Calculated properties

Crystal & Symmetry & Case & Functional & Result \\
\hline
YP5 & P21/m & +1.6% uniaxial strain along [010] & DFT-PBEsol & cell volume per atom 19.7 Å3/atom \\
Hf$_{3}$S$_{4}$Te$_{2}$ & P$\bar{3}$m1, trigonal & - & r2SCAN+rVV10 & lowest zone-center optical phonon frequency (negative if imaginary) 16.86 cm^-1 \\
TiIrAg2 & P4/mmm & - & PET-OMat-S (machine-learned potential) & formation enthalpy -0.07 eV per atom \\
TaRhRuCu & F$\bar{4}$3m, cubic & - & r2SCAN+rVV10 & cell volume per atom 14.1 Å3/atom \\
Ca$_{3}$GeO$_{5}$ & P$\bar{4}$3m, cubic & - & BLYP & cell volume per atom 15.1 Å3/atom \\
CaAl$_{2}$SnO$_{6}$ & R3, rhombohedral & - & DFT-r2SCAN & C$_{33}$ 271.6 GPa; C$_{44}$ 89.70 GPa; ν$_{VRH}$ 0.259; speed of sound (longitudinal, polycrystalline) 7.910 km s⁻¹; polycrystalline transverse sound velocity 4.514 km s⁻¹; Debye temperature from elastic wave velocities 686.8 K \\
LaYS$_{2}$ & R3m, rhombohedral & - & DFT-PBEsol & cell volume per atom 22.6 Å3/atom \\
Y$_{2}$SSe$_{2}$ & Immm, orthorhombic & - & DFT-PBEsol & computed smallest valence-to-conduction band gap at the same k-point 1.389 eV \\
V2AlC & R-3m & on the lattice of Ti2AlC & DFT-HSE06 & N(E) within ~0.2 eV of E$_{F}$ 0.590 states/eV per atom; avg. Fermi velocity v$_{F}$ 3.466 10⁵ m/s \\
CaCd$_{2}$In & Fm$\bar{3}$m, cubic & - & PET-OMAD-S (machine-learned potential) & cell volume per atom 23.3 Å3/atom \\
HfTi$_{3}$N$_{4}$ & Pmmm, orthorhombic & - & DFT-r2SCAN & a-axis lattice constant 3.063 angstrom; b 4.318 angstrom; unit-cell edge length c 6.111 angstrom; mass density 7.768 g cm⁻³; average nearest-neighbor distance ⟨d$_{NN}$⟩ 2.128 angstrom \\
Au$_{2}$Cu$_{2}$Sn & I4mm, tetragonal & - & DFT-HSE06 & N(E) within ~0.2 eV of E$_{F}$ 0.211 states/eV per atom \\
Cs$_{2}$Y$_{2}$CaMgSe$_{6}$ & Amm2, orthorhombic & - & DFT-r2SCAN & orientationally averaged effective hole mass (harmonic average) 1.806 m₀ \\
TiTa$_{2}$Al$_{4}$ & I4/mmm, tetragonal & - & DFT-PBEsol & C$_{44}$ 90.98 GPa; ν$_{VRH}$ 0.231; speed of sound (longitudinal, polycrystalline) 5.942 km s⁻¹; polycrystalline transverse sound velocity 3.515 km s⁻¹; Debye temperature from elastic wave velocities 452.5 K \\
Sc$_{3}$C$_{2}$ & R$\bar{3}$c, rhombohedral & - & DFT-PBEsol & C$_{33}$ 239.2 GPa; C$_{44}$ 73.03 GPa; ν$_{VRH}$ 0.289; speed of sound (longitudinal, polycrystalline) 7.890 km s⁻¹; polycrystalline transverse sound velocity 4.301 km s⁻¹; Debye temperature from elastic wave velocities 580.9 K \\
GeSi$_{10}$C & P3m1, trigonal & ε$_{biax}$ = -3% in the (0001) plane & SOGGA & lowest zone-center optical phonon frequency (negative if imaginary) 59.33 cm^-1 \\
Rb$_{2}$NaInI$_{4}$ & P2/m, monoclinic & - & DFT-r2SCAN & formation enthalpy -1.46 eV per atom \\
B$_{8}$P$_{3}$As$_{4}$Sb & Pm, monoclinic & - & DFT-PBEsol & formation enthalpy -0.09 eV per atom \\
Ag$_{2}$Tl$_{2}$S$_{3}$Se & C2, monoclinic & - & DFT-PBEsol & cell volume per atom 25.7 Å3/atom \\
PdAu$_{2}$Sn$_{4}$ & R$\bar{3}$m, rhombohedral & +3% axial strain along [0001] at fixed cross-section & DFT-r2SCAN & average nearest-neighbor distance ⟨d$_{NN}$⟩ 2.794 angstrom; shortest Pd–neighbor distance in the first coordination shell 2.809 angstrom; longest Pd bond length in the first coordination shell 2.822 angstrom \\
Sc$_{2}$Cd & P6$_{3}$/mmc, hexagonal & - & DFT-PBEsol & N(E) within ~0.2 eV of E$_{F}$ 0.832 states/eV per atom; shear modulus (VRH average) 37.65 GPa; Young's modulus (Voigt–Reuss–Hill average) 95.76 GPa; C$_{11}$ 121.0 GPa; C$_{12}$ 63.16 GPa; C$_{13}$ 33.27 GPa \\
NaTl$_{4}$Br$_{3}$I$_{2}$ & C2/m, monoclinic & - & DFT-PBEsol & formation enthalpy -0.95 eV per atom \\
Hg2SbPO4I2 & Pm & - & DFT (LDA) & orientationally averaged effective hole mass (harmonic average) 0.858 m₀ \\
LaNiRuGe2 & I-4m2 & - & r2SCAN+rVV10 & cell volume per atom 17.9 Å3/atom \\